DFT results

r²SCAN predicts that AlN [No. 136] (at 6 GPa) has a volume change of -2.829 %.
OFR2 predicts that BaAuSi₂Ge [No. 107] has a mean atomic volume of 21.0 Å^3/atom.
PET-OMat-S (machine-learned potential) predicts that NiAu₂CuSn₂ [No. 71] (at 16 GPa) has a lowest optical phonon frequency at Γ (imaginary shown as negative) of 62.50 1/cm.
GGA-PBEsol gives MgPbF₆ [No. 225] a Hill shear modulus of 32.66 GPa, an aggregate Young's modulus Y (VRH) of 85.04 GPa, an elastic constant C11 of 177.6 GPa, an elastic constant C12 of 18.58 GPa and an elastic constant C44 of 16.21 GPa.
r²SCAN gives GaBrI₂ [No. 12] (at 4.5 GPa) a theoretical minimum direct energy gap of 2.642 eV.
BLYP gives ordered Nb₀.₂₅Ta₀.₇₅ [No. 71] (at 8 GPa) (remark: without LO-TO splitting) a highest optical phonon frequency at Γ of 186 1/cm.
HSE predicts that W₈Al₃C [No. 89] has a formation energy from the elements of 0.33 eV atom⁻¹.
GGA-PBEsol gives Y2TeS [P63/mmc] a bulk resistivity at room temperature of 25.0 μΩ cm.
r²SCAN gives K₂ScRuO₆ [No. 38] a mean atomic volume of 15.5 Å^3/atom.
r²SCAN gives MgCd₂WO₆ [No. 146] (at 7.5 GPa) (remark: without LO-TO splitting) a highest optical phonon frequency at Γ of 857 1/cm.
EAM (force field) gives Ti₄MoWAl₆ [No. 12] a ΘD (elastic) of 242.6 K.
EV93 predicts that AgCuZnSnTe₄ [No. 82] (on the lattice of AgCuZnGeTe4) (remark: doubtful: the gap is so narrow that the bands may be crossed or inverted) has a theoretical bandgap energy of 0.07 eV.